Computed values

r2SCAN+D3(BJ) gives a sheet of W3S4Te2 (Cm) (1 layer) an average nearest-neighbour interatomic distance of 2.473 Å, a vertical distance between the top and bottom atoms of 3.531 Å, a lattice parameter a of 3.290 Å and a length of lattice vector b of 16.98 Å.
r2SCAN gives Cu2PSe4 (I-42m) a volume per atom of 22.5 Å^3/atom.
r2SCAN gives the Hg_Ga defect (site 3 of 3) in tetragonal Ga5 In1 Sb6 (No. 115) (1/10 substitution) a calculated HOMO-LUMO energy gap ΔEHL of 0.000 eV.
r2SCAN predicts that a neutral Si interstitial in Y2Ir4GeSi3 (P-4m2) (30-atom cell) has a DOS near EF (about ±0.4 eV) of 0.364 states/eV per atom.
r2SCAN+SOC predicts that the neutral Mgᵢ defect in tetragonal C1 Mg1 Ru1 Sc2 (No. 123) (30-atom supercell, referenced to the pure elements) (remark: doubtful: it includes the strain energy of another functional's geometry) has a defect formation energy of 6.13 eV.
HSE06 predicts that a (100) thin film of Ga5 Mn2 (roughly 9 Å in thickness, outermost Ga sites occupied by Al) has a net magnetization of 0.93 Bohr magnetons per atom.
HSE06 gives Mg2Co4As3P (Amm2) a net magnetization of 0.31 Bohr magnetons per atom.
r2SCAN predicts that VPt2S4Te2 (C2/m) has a net magnetization of 0.16 Bohr magnetons per atom.
PBEsol gives the (11-20) surface of Nb4InC2Bi (P-6m2) (6.5 Å film) a workfunction of 3.88 eV.
LDA predicts that cubic Cu1 In1 Zr1 (No. 216) has a calculated band-gap energy of 0.00 eV.
r2SCAN+SOC predicts that hexagonal Au1 Pt2 Y3 Zn3(101̄0) (No. 189) (18.9 Å thick) (remark: doubtful: it includes the strain energy of another functional's geometry) has a surface formation energy of 1.58 J m-2.
BEEF-vdW predicts that tetragonal Pb5 Se4 Te1 (No. 139) (remark: doubtful: it includes the strain energy of another functional's geometry) has a heat of formation of -0.54 eV/atom.
r2SCAN predicts that a neutral Cr vacancy in Hf2CrIn (P4/mmm) (32-atom cell) has a mean outward relaxation of the nearest neighbours around the defect of -0.039 Å and a largest displacement of a host atom of 0.039 Å.
MACE-MPA-0 (machine-learned potential) gives rhombohedral Lu1 Na1 Se2(101̄0) (No. 166) (10.4 Å thick) a surface formation energy of 1.11 J m-2.
rMS-RPBEl predicts that Li substituting for Ti in Ti2C (I41/amd) (1 in 16) (remark: doubtful: it includes the strain energy of another functional's geometry) has an energy of substitution of 2.56 eV.
HSE06+D3 predicts that HfPt3Se8 (C2/m) has a lattice parameter a of 13.55 Å, a length of lattice vector b of 3.695 Å, a unit-cell edge length c of 12.52 Å, a density of 8.320 g/cm^3, an average nearest-neighbour interatomic distance of 2.512 Å and a β (conventional cell) of 117.3 deg.
r2SCAN gives the Ta_Ni defect (site 1 of 2) in alpha-NiMoO₄ (1/4 substitution) (remark: doubtful) an energy of substitution of -3.02 eV.
r2SCAN+SOC predicts that the Ge_Ga defect in tetragonal Ga1 Si1 Te4 (No. 82) (1/8 substitution) (remark: doubtful: it includes the strain energy of another functional's geometry) has an energy of substitution of 0.48 eV.
PBEsol predicts that cubic In1 Ir4 Se8(001) (No. 216) (10.6 Å thick) has a DOS near EF (about ±0.2 eV) of 0.521 states/eV per atom.
PBE0 gives the Ir_Li defect in α-Li₂O (1/32 substitution) a total spin moment ms of the cell of 2 μB and a largest on-site spin moment of 1.473 μB.
BEEF-vdW predicts that the (10-11) surface of Ag7In6 (R-3m) (14.4 Å film) (remark: doubtful: it includes the strain energy of another functional's geometry) has a surface formation energy of 0.51 J m-2.
PBEsol gives a neutral Mn antisite on the Y site (site 4 of 4) in Ge8MnY4 (Pmm2) (26-atom cell, from the pure elements) a defect formation energy of 3.88 eV.
PBEsol gives hexagonal Fr1 Lu1 S2 (No. 194) a lattice parameter a of 3.969 Å and a unit-cell edge length c of 16.08 Å.
PBEsol predicts that tetragonal La1 O1 Se2 Te1(100) (No. 129) (6.2 Å thick) has a workfunction of 4.46 eV.
PBEsol predicts that orthorhombic Hf6 Ti1 Zr2 (No. 38) has a DOS near EF (about ±0.4 eV) of 0.999 states/eV per atom and a mixing energy relative to TiZr₈ and TiHf₈ in the P6/mmm structure of -11.86 meV atom⁻¹.
vdW-DF2 predicts that the Bi_V defect in trigonal Hf2 S10 Ti1 V2 (No. 164) (1/6 substitution) (remark: doubtful: it includes the strain energy of another functional's geometry) has an energy of substitution of 2.12 eV.
r2SCAN gives rhombohedral Co1 Ir3 Ru3 (No. 160) a DOS near EF (about ±0.2 eV) of 0.948 states/eV per atom, a spin polarisation near the Fermi level of -12.75 % and a largest on-site spin moment of 1.954 μB.
r2SCANh+SOC gives the neutral Vac_S defect (site 6 of 6) in trigonal Hg5 S6 Zn1 (No. 156) (supercell of 36 atoms) a calculated maximum bandgap in the neighbourhood of the Fermi energy of 1.070 eV and a calculated HOMO-LUMO energy gap ΔEHL of 1.070 eV.
r2SCAN gives the Re_Si defect in tetragonal O4 Si1 Zn2 (No. 122) (1/4 substitution) (remark: doubtful) an energy of substitution of 7.75 eV.
PET-OMAD-S+D3(BJ) (machine-learned potential) predicts that KNa2Au3AsP (R3m) has a vt (polycrystal) of 1.519 km/s and a θD^el of 182.0 K.
PBEsol predicts that tetragonal La4 Mg3 Sc1 (No. 123) has an elastic constant C33 of 46.14 GPa, an elastic constant C44 of 34.81 GPa, a polycrystalline Poisson's ratio ν (Hill average) of 0.270, a polycrystalline P-wave velocity of 3.699 km/s, a vt (polycrystal) of 2.077 km/s and a θD^el of 222.1 K.
HSE06 predicts that tetragonal Ni2 Pd1 Sc3(110) (No. 123) (4.5 Å thick) has a calculated band-gap energy of 0.00 eV.